Simulation summary

Task: estimate the GGA-PBE result for tetragonal Ag1 Li1 [P4/mmm, No. 123] (remark: doubtful: the cell and its end members may not have kept one structure).
Answer: ΔH<sub>mix</sub> from the Fm-3m end members Li and Ag -229.2 meV per atom